With DD-PBE0 on HSE06 geometries, we obtain for C on O's site next to Sr on Hf's site in monoclinic HfO2 [P21/c] (charge -1, spin 1/2, on the O site with 3 Hf at a mean 2.08 Å, about C1 symmetry, nucleus: Hf with 6 O at 2.02 to 2.29 Å and 1 C at 2.25 Å, 2.25 Å from the atom with the most spin) (remark: the isotropic part lacks core polarization) an isotropic ¹⁷⁷Hf hyperfine coupling a of -22.7 MHz and an axial ¹⁷⁷Hf hyperfine coupling b (A∥ = a + 2b) of 1.09 MHz. Calculations on Al on Hf's site next to Ta on Hf's site in HfZrO4 [Pc] (polar orthorhombic phase, Hf and Zr in alternate (001) planes, charge +1, spin 1/2, about C1 symmetry, nucleus: Hf with 7 O at 2.02 to 2.47 Å, 2.47 Å from the atom with the most spin) with r2SCAN on HSE06 geometries (remark: the isotropic part lacks core polarization) yield an isotropic ¹⁷⁷Hf hyperfine coupling a of -9.47 MHz and an axial ¹⁷⁷Hf hyperfine coupling b (A∥ = a + 2b) of 0.30 MHz.